Ca(SCN)2·2H2O (Pnma) by r2SCAN+rVV10 => mean net atomic charge of Ca from Bader analysis 1.65 e, mean net atomic charge of C from Bader analysis 0.58 e, mean net atomic charge of O from Bader analysis -1.26 e, mean net atomic charge of N from Bader analysis -1.44 e, mean net atomic charge of H from Bader analysis 0.61 e, mean net atomic charge of S from Bader analysis 0.08 e
SrAgSnTe3 (P21/m) by r2SCAN+rVV10 => 4d-projected electron count per Ag site in the occupied bands 9.9, barycentre of the filled part of the Ag 4d band referenced to the Fermi energy -4.34 eV, 5s-projected electron count per Sn site in the occupied bands 1.7, barycentre of the filled part of the Sn 5s band referenced to the Fermi energy -6.41 eV, 5p-projected electron count per Sn site in the occupied bands 2.0, 5s-projected electron count per Te site in the occupied bands 1.8
LiClO4·H2O (C2/c) by r2SCAN + SOC => valence-band spin splitting 0.00 meV, spin-splitting parameter α of the valence band 0.00 eV Å, conduction-band spin splitting Δc 0.00 meV, coefficient α of the linear-in-k spin splitting in the conduction band 0.00 eV Å
CsRbGa2I8 (R-3) by r2SCAN+rVV10 => mean Cs Bader volume 42.7 Å^3, mean Rb Bader volume 31.4 Å^3, mean Ga Bader volume 15.3 Å^3, mean I Bader volume 54.4 Å^3
GaCrF3 (P-1) by r2SCAN+U+rVV10 => stiffness matrix element C45 -5.1 GPa, stiffness matrix element C46 -0.2 GPa, stiffness matrix element C56 3.1 GPa
Eu4LuSn3S12 (Pmc2_1) by DFT-r2SCAN => fractional change in magnetic moment per fractional change in volume 0.01, bulk modulus −V(∂P/∂V) 64.5 GPa
RbTe2O6 (Fd-3m) by DFT-HSE06 => calculated fundamental gap including spin–orbit effects 0.00 eV
Sc2Ga2Sn (P4/mbm) by DFT-r2SCAN => absorption cross section per particle volume (C_abs/V) for a small sphere immersed in water, 400 to 700 nm 13 μm²/μm³, absorption cross section per particle volume (C_abs/V) for a small sphere immersed in water, 700 to 1350 nm 4.8 μm²/μm³
Bi6MgO7(PO4)2 (C2) by r2SCAN + SOC => valence-band spin splitting 2 meV, conduction-band spin splitting Δc 27 meV, coefficient α of the linear-in-k spin splitting in the conduction band 0.15 eV Å
Y5Ir2Ge (I4/mcm) by DFT-r2SCAN => calculated band gap 0.0 eV
Ca3Zn6Sn5 (Pmmn), 119Sn Mössbauer spectrum by DFT-r2SCAN => mean IS (vs. CaSnO3 or SnO2) 2.04 mm/s
Sc6Ir5Cu (Immm) by DFT-r2SCAN => real part ε1 of the complex permittivity for 633 nm light -7.0, optical dielectric constant (imaginary part, 633 nm) 12